{"compound": "C6H9N5Pd", "space_group": "#2", "system": "at 4 GPa", "method": "r2SCAN+D3(BJ)", "remark": "doubtful", "CBM effective mass [m₀]": 4.05}
{"compound": "sodium tantalum niobium oxide (Na2TaNbO6)", "space_group": "#146", "method": "HSE06", "CBM effective mass [m₀]": 0.69}
{"compound": "C6H8Cl4Hg2N2", "space_group": "#2", "method": "optB88-vdW", "CBM effective mass [m₀]": 2.09}
{"compound": "strontium selenide (SrSe)", "space_group": "#221", "system": "on the lattice of BaSe", "method": "HSE06", "CBM effective mass [m₀]": 0.40}
{"compound": "Pb4SSe3", "space_group": "#65", "method": "HSE06", "remark": "doubtful", "CBM effective mass [m₀]": 0.16}
{"compound": "silver copper sulfide (Ag3CuS2)", "space_group": "#88", "system": "-0.8% biaxial strain in the (001) plane", "method": "PBEsol", "remark": "doubtful: the result may have an error that comes from the set-up or the analysis", "CBM effective mass [m₀]": 0.98}
{"compound": "C8H32B6CrO2", "space_group": "P21/c", "system": "at 1.5 GPa", "method": "r2SCAN+rVV10", "remark": "not the ground state; doubtful: the cells may be in different spin or electronic states, so their differences needn't come from the stated change", "CBM effective mass [m₀]": 6.23}
{"compound": "AlGaPAs", "space_group": "#156", "method": "BEEF-vdW", "CBM effective mass [m₀]": 0.09}
{"compound": "BaNb2O6", "space_group": "Pmma", "system": "-1.6% biaxial strain in the (010) plane", "method": "r2SCAN", "remark": "doubtful: the result may have an error that comes from the set-up or the analysis", "CBM effective mass [m₀]": 0.64}
{"compound": "indium gallium sulfide (InGaS3)", "space_group": "#36", "system": "+1.2% biaxial strain in the (010) plane", "method": "rev-vdW-DF2", "CBM effective mass [m₀]": 0.17}
{"compound": "InAl2P3", "space_group": "C2/m", "system": "at 1.5 GPa", "method": "TM", "remark": "doubtful", "CBM effective mass [m₀]": 0.24}
{"compound": "ZrGeO4", "space_group": "#8", "method": "r2SCAN", "remark": "doubtful: two programs disagree under PBEsol", "CBM effective mass [m₀]": 0.61}
{"compound": "potassium sodium bismuth phosphide (K6Na6BiP3)", "space_group": "#8", "method": "r2SCAN", "CBM effective mass [m₀]": 0.13}
{"compound": "potassium iron fluoride (KFeF6)", "space_group": "#148", "method": "vdW-DF-cx", "remark": "doubtful", "CBM effective mass [m₀]": 5.86}
{"compound": "C6N6Se3", "space_group": "#4", "system": "at 2 GPa", "method": "rVV10", "CBM effective mass [m₀]": 1.86}
{"compound": "lanthanum indium sulfide (LaInS2)", "space_group": "#166", "method": "SCAN+rVV10", "CBM effective mass [m₀]": 1.41}